trigonal Mg3Zn3S4Te2 in P3m1; r2SCAN+SOC; V/N: 24.2 Å^3/atom
triclinic In2GaAlSb3As in P1; LDA; V/N: 29.1 Å^3/atom
AuBiOTe in Cmme, at 1.5 GPa; r²SCAN; V/N: 21.4 Å^3/atom
BeOsGe in I4mm; PBEsol; V/N: 12.0 Å^3/atom